Computed values

HI adsorbed on Ru(0001) precovered with 1.3 cod per nm², 1.59 nm² cell, cod: 1,5-cyclooctadiene; rev-vdW-DF2 (remark: this method missed its lab check on clean surfaces; an adsorbed state may be short-lived; the clean surface's cell may differ in width); ΔΔE_ads vs. clean surface (positive = weaker binding): 0.03 eV
(CH3)3CN-precovered Mo(110) (2.9 (CH3)3CN per nm²) with adsorbed CH3OH, 1.75 nm² of surface per periodic cell; r²SCAN+rVV10//rev-vdW-DF2 (remark: the same calculation in rev-vdW-DF2 missed its lab check on clean surfaces; the clean surface's cell may differ in width); ΔΔE_ads vs. clean surface (positive = weaker binding): 0.39 eV
H adatom on Rh(211) with 2.2 MeCp per nm² preadsorbed, 1.78 nm² of surface per periodic cell; rev-vdW-DF2 (remark: this method missed its lab check on clean surfaces; the clean surface's cell may differ in width); ΔΔE_ads vs. clean surface (positive = weaker binding): 0.07 eV